[r2SCAN] AlB2-type YB2 (P6/mmm), Pt substituting for Y, 1 in 18 (remark: doubtful: it includes the strain energy of another functional's geometry): substitution energy E_sub = 2.17 eV
[HSE06] Al7Y3Zn2 (R-3m), neutral vacant Y site (Va_Y) (20-fold site), 48-atom cell, from the pure elements (remark: doubtful: it includes the strain energy of another functional's geometry): formation energy = 2.58 eV
[r²SCAN+rVV10+SOC] Pt2SnY (P6_3/mmc), (10-10) facet, 11.7 Å film: electronic density of states near the Fermi level (within about 0.2 eV) = 0.454 states/eV per atom
[r2SCAN] CoNiPd2 (R3m), (11-20) facet, 5.3 Å film: calculated E_gap = 0.00 eV
[PET-OMat-S (machine-learned potential)] AgCa2Ga3Pt4 (P-4m2), neutral native Ca interstitial (Ca_i), 40-atom cell, from the pure elements: formation energy = 1.43 eV
[HSE06] ordered Mg0.5Cd0.25Zn0.25Se (P3m1), (11-20) facet, 8.3 Å film: surface energy γ = 0.35 J/m²
[r2SCAN] CaNi2Ga2, (100) film, about 8 Å thick, with Eu for the outermost Ca: net magnetic moment μ = 0.72 μB/atom
[HSE06] MgZn3C4N8 (R-3m): calculated E_gap = 3.40 eV
[PBEsol] Al3Mg3RhSi2 (P-62m), (10-10) facet, 17.4 Å film: calculated E_gap = 0.00 eV
[PET-OMat-S+D3(BJ) (machine-learned potential)] In3Al2P3Sb2 (R3m): bulk modulus = 58 GPa
[PBEsol] Hf2N3Zr2 (Cm), S dopant on a N site (S_N) (site 3 of 6), 1 in 18 (remark: doubtful): substitution energy E_sub = 2.02 eV
[r²SCAN+D3(BJ)] HfTiSe3Te (Pm), neutral Se vacancy (site 1 of 3), 24-atom cell, from the pure elements: formation energy = 3.17 eV
[HSE06] AlAu2Ti (Fm-3m), (110) facet, 6.8 Å film: electronic density of states near the Fermi level (within about 0.2 eV) = 0.688 states/eV per atom
[HSE06] BaSrCuGe (R3m), (11-20) surface, 6.5 Å film (remark: doubtful: it includes the strain energy of another functional's geometry): surface energy γ = 0.57 J/m²
[LDA] CoHf2N2 (I4/mmm), (001) facet, 5.8 Å film: electronic density of states near the Fermi level (within about 0.2 eV) = 0.538 states/eV per atom, max. atomic spin moment ms = 0.388 μB
[LDA] CSi7 (I-42m), neutral vacant Si site (Va_Si) (site 2 of 3), 32-atom cell, Si-rich (remark: doubtful: it includes the strain energy of another functional's geometry): formation energy = 3.45 eV
[PBEsol] CoIrLaO6 (P312): lowest q = 0 optical phonon frequency ν_opt (minus sign if imaginary) = 109.1 cm⁻¹
[PBEsol] Cd3Sn3WO12 (R3), neutral Cd-on-Sn antisite, 38-atom cell: total spin moment ms of the cell = 0.006 μB, max. atomic spin moment ms = 0.099 μB
[r2SCAN] NiPd2Te6 (C2/m): a = 11.79 Å, b-axis lattice constant = 3.996 Å, cell length c = 11.59 Å, volumetric mass density = 7.152 g/cm^3, average nearest-neighbor distance ⟨dNN⟩ = 2.622 Å, β angle of the conventional unit cell = 118.2 °
[HSE06] MoSe4Zr, Bi dopant on a Se site (Bi_Se) (next to 2 Mo and 1 Zr) in a sheet, 1 in 24 (remark: doubtful: a missing or small moment may come from starting with too little spin, or none): work function Φ = 5.70 eV
[PBEsol+DMFT] CoPt2V (P4/mmm): highest long-lived on-site d-electron moment in the paramagnetic (PM) phase = 0.614 μB, largest unscreened (instantaneous) d-shell local moment = 1.963 μB
[PBEsol] ordered Zn0.6Cd0.4S0.6Se0.4 (Immm): electronic density of states near the Fermi level (within about 0.4 eV) = 0.222 states/eV per atom
[SCAN] AuLiS2 (C2/m), (100) facet, 16.8 Å film (remark: doubtful: it includes the strain energy of another functional's geometry): surface energy γ = 0.24 J/m²
[HISS] O8Pb2TeU (P2_1/c), (001) facet, 7.9 Å film: calculated minimum direct band gap = 4.459 eV